{"formula": "Hf₂TiN₂(0 0 1) slab", "sg": "C2/m, no. 12", "case": "5.6 Å slab", "xc": "hybrid DFT (HSE06)", "calculated bandgap energy [eV]": 0.0}
{"formula": "Ag₂GaAl₄(112̄0) slab", "sg": "R3̄m, no. 166", "case": "4.5 Å slab", "xc": "DFT (r2SCAN)", "surface energy σ [J/m²]": 0.9}
{"formula": "Nb₂MnSi₂(1 0 0) slab", "sg": "P4/mbm, no. 127", "case": "6.3 Å slab", "xc": "DFT (r2SCAN)", "remark": "not the ground state", "average nearest-neighbor distance ⟨d_NN⟩ [Å]": 2.495, "slab thickness between the outermost nuclei [Å]": 5.221, "minimum interatomic distance [Å]": 2.410}
{"formula": "Sc₄Ru₂ZnGa(112̄0) slab", "sg": "R3̄m, no. 166", "case": "11.4 Å slab", "xc": "SOGGA", "remark": "doubtful: it includes the strain energy of another functional's geometry", "surface energy σ [J/m²]": 1.7}
{"formula": "Al₄Zr₂C₅", "sg": "C2/m, no. 12", "case": "substitutional Br impurity at the C site (next to 6 Zr), substituted fraction x = 1/15", "xc": "HISS", "DOS near E_F (about ±0.4 eV) [states/eV per atom]": 0.111}
{"formula": "Ga6Te3Se2S", "sg": "Cm", "case": "neutral S-on-Se antisite (site 1 of 2), 36-atom cell", "xc": "r2SCAN+D3(BJ)", "mean outward relaxation of the nearest neighbours around the defect [Å]": -0.040, "maximum displacement of a host atom from its unrelaxed position [Å]": 0.051}
{"formula": "PdAu₂Sn₂", "sg": "C2/c, no. 15", "xc": "DFT-PBEsol", "remark": "without LO-TO splitting", "highest phonon wavenumber at q = 0 (without LO–TO splitting) [1/cm]": 159}
{"formula": "HfCoAl2", "sg": "Cmcm", "xc": "hybrid DFT (HSE06)", "remark": "doubtful: it includes the strain energy of another functional's geometry", "formation energy per atom [eV/atom]": -0.4}
{"formula": "PtNi₃Si₂", "sg": "P4mm, no. 99", "case": "substitutional Ge impurity at the Si site (next to 5 Ni and 4 Pt), substituted fraction x = 1/8", "xc": "DFT-PBEsol", "substitutional energy [eV]": 0.8}
{"formula": "PdCu2", "sg": "I4/mmm", "case": "(001) surface, 17.8 Å film", "xc": "DFT (r2SCAN)", "average nearest-neighbor distance ⟨d_NN⟩ [Å]": 2.504, "slab thickness between the outermost nuclei [Å]": 16.30, "minimum interatomic distance [Å]": 2.446}
{"formula": "NaLi₂Sc₆Nb₃N₁₂", "sg": "Fmm2, no. 42", "xc": "DFT-PBEsol", "bulk elastic modulus [GPa]": 165}
{"formula": "ordered Hg₀.₇₅Zn₀.₂₅Se₀.₅Te₀.₅(112̄0) slab", "sg": "R3m, no. 160", "case": "4.4 Å slab", "xc": "DFT (r2SCAN)", "calculated direct band gap [eV]": 1.739}
{"formula": "Sn2SbSe4", "sg": "Fdd2", "xc": "rMS-RPBEl", "DOS near E_F (about ±0.4 eV) [states/eV per atom]": 0.319}
{"formula": "ordered InGa₀.₅Al₀.₅Se₃(0 1 0) slab", "sg": "C2/c, no. 15", "case": "8.2 Å slab", "xc": "hybrid DFT (HSE06)", "average nearest-neighbor distance ⟨d_NN⟩ [Å]": 2.465, "slab thickness between the outermost nuclei [Å]": 5.793, "minimum interatomic distance [Å]": 2.397}
{"formula": "TaMo3Se6Te2", "sg": "P3m1", "case": "Cl substituting for Se (site 1 of 6), 1 in 18", "xc": "HSEsol", "remark": "doubtful", "total spin magnetic moment of the cell [μ_B]": 3.434}
{"formula": "Mg₆Ir₂Ag(112̄0) slab", "sg": "P3̄m1, no. 164", "case": "4.5 Å slab", "xc": "DFT (LDA)", "E_vac − E_F [eV]": 3.1}
{"formula": "LiIO₃", "sg": "P3, no. 143", "case": "substitutional Co impurity at the Li site, substituted fraction x = 1/6", "xc": "r2SCAN+rVV10", "total spin magnetic moment of the cell [μ_B]": 2, "maximum atom-resolved spin moment [μ_B]": 1.961}
{"formula": "ThCrS3", "sg": "Pnma", "case": "(001) surface, 11.7 Å film", "xc": "TM", "remark": "not the ground state; doubtful: it includes the strain energy of another functional's geometry", "surface energy σ [J/m²]": 0.9}
{"formula": "RhZn₈(1 0 0) slab", "sg": "I4/mmm, no. 139", "case": "8.2 Å slab", "xc": "DFT (r2SCAN)", "surface energy σ [J/m²]": 1.1}
{"formula": "Al₃BN₂P₂(112̄0) slab", "sg": "P3m1, no. 156", "case": "4.9 Å slab", "xc": "r2SCAN+D3(BJ)-ATM", "surface energy σ [J/m²]": 1.1}
{"formula": "CuAu₃Ag₂Zn₈", "sg": "Pm, no. 6", "xc": "DFT (r2SCAN)", "DOS near E_F (about ±0.4 eV) [states/eV per atom]": 0.243}
{"formula": "Mg₂NbPd₃(1 1 0) slab", "sg": "P4/mmm, no. 123", "case": "10.3 Å slab", "xc": "SG4", "remark": "doubtful: it includes the strain energy of another functional's geometry", "surface energy σ [J/m²]": 1.7}
{"formula": "ordered Mg₀.₂₅Cd₀.₇₅Te", "sg": "Amm2, no. 38", "case": "substitutional Bi impurity at the Cd site (site 1 of 2), dopant: Bi, 16.7%", "xc": "B1WC", "remark": "doubtful: the run may have ended in a false, metastable or unconverged electronic or spin state", "calculated largest energy gap near the Fermi level [eV]": 0.512, "total spin magnetic moment of the cell [μ_B]": 0.500, "maximum atom-resolved spin moment [μ_B]": 0.171}
{"formula": "Y3CoTe", "sg": "P21/m", "case": "(010) surface, 11.6 Å film", "xc": "hybrid DFT (HSE06)", "E_vac − E_F [eV]": 2.8}